Computed values

Task: estimate the r²SCAN+rVV10 result for Bi2Sc2Ba (#139).
Answer: bulk modulus B 40 GPa

Q: What does r2SCAN give for scheelite-type holmium orthovanadate?
A: The dNN(V–O) is 1.72 Å and the dNN(Ho–O) is 2.33 Å.

Task: estimate the r²SCAN+rVV10 result for ScYI6 (#5).
Answer: mean Bader basin volume V_Bader of Y 15.7 Å³, mean Bader basin volume V_Bader of Sc 11.4 Å³ and mean Bader basin volume V_Bader of I 49.0 Å³

Task: estimate the r²SCAN+rVV10 result for NbTe3 (#63).
Answer: ωp 3.75 eV, root mean square (RMS) electron velocity on the Fermi surface 6.48 ×10⁵ m/s, ρ0 × λ 25.6 ×10⁻¹⁶ Ω m², min. plasma freq. 1.47 eV, ωp,max 5.75 eV and figure of merit ρλ along the optimal transport axis 12.9 ×10⁻¹⁶ Ω m²

Q: What does r2SCAN give for TaNb14In (P4/mmm)?
A: The mean Bader basin volume V_Bader of Ta is 19.0 Å³, the mean Bader basin volume V_Bader of Nb is 17.9 Å³ and the mean Bader basin volume V_Bader of In is 21.7 Å³.

Q: What does r2SCAN give for PuPtSrO6 (#163)?
A: The average partial charge on strontium by Bader partitioning is 1.70 e, the average partial charge on platinum by Bader partitioning is 1.63 e, the average partial charge on plutonium by Bader partitioning is 2.62 e and the average partial charge on oxygen by Bader partitioning is -0.99 e.

Task: estimate the HSE06 result for SnMn2BiO6 (#1).
Answer: calculated minimum direct energy gap 2.68 eV and calculated energy gap including spin-orbit interaction 2.59 eV

Q: What does r2SCAN give for La4C7 (#14)?
A: The ratio of bulk modulus to shear modulus is 2.36, the longitudinal speed of sound is 5.25 km/s, the shear wave velocity is 2.73 km/s, the vm is 3.06 km/s, the TD is 350 K and the minimal lattice thermal conductivity (k_min) is 0.88 W m-1 K-1.